First-principles data

HSE06 hybrid DFT run on Si2N2O (Cmc21), vanadium (V, which isn't a vacancy) on Si's site, charge 0, spin 1/2, about C1 symmetry, nucleus: Si with 1 O at 1.62 Å and 3 N at 1.71 to 1.73 Å, 2.97 Å from the atom with the most spin (remark: the isotropic part lacks core polarization) finished: ²⁹Si principal hyperfine coupling constant (smallest in magnitude) = -13.8 MHz, ²⁹Si principal hyperfine coupling constant (intermediate in magnitude) = -14.4 MHz, largest-magnitude principal component of A(²⁹Si) = -17.8 MHz
r2SCAN meta-GGA run on amorphous oxide with a metal composition of In:Ga:Zn = 4:1:1, In atom (bonded to 6 O; 3.59 Å from the defect) at an O vacancy holding one H (charge -1; as H on metal; the missing O was bonded to 3 In and 1 Zn; nearest metals In at 1.9 Å, Zn at 2.2 Å, In at 2.3 Å, In at 2.5 Å and Ga at 3.2 Å) (remark: such values missed their lab check, which had only other elements; a learned potential made the glass; it may ionize in a larger cell; metals trap two of the electrons, and in HSE06 such forms are almost never as stable as charge +1) finished: ¹¹⁵In quadrupole coupling C_Q (eQV_zz/h) = 195 MHz, EFG asymmetry parameter η = 0.34
optB86b-vdW run on bilayer of H-MoSTe (S-Mo-Te from the bottom) on H-MoSTe (Te-Mo-S from the bottom) sliding from AbA BcB to AbA CaC stacking, sites lettered from the bottom, anions in capitals (remark: not checked against measurements; sensitive to the choice of valence shells) finished: shear domain wall energy (Frenkel-Kontorova model) = 0.937 eV/nm, tensile-type domain boundary energy (Frenkel-Kontorova) = 1.493 eV/nm, tensile domain wall thickness in the FK model = 5.81 nm
DFT (PBEsol) run on copper (Fm-3m), atomic P_ads on the (111) face, unreconstructed, with the B step (close-packed, with a triangular microfacet), on the vicinal (332) surface with terraces 11.7 Å wide, one P per 7.6 Å of step, with P at the step, bonded to 1 Cu of the step's foot, 2 Cu of the step's edge and 2 Cu of the terrace (remark: not checked against measurements) finished: E − E(most stable terrace site) = -0.79 eV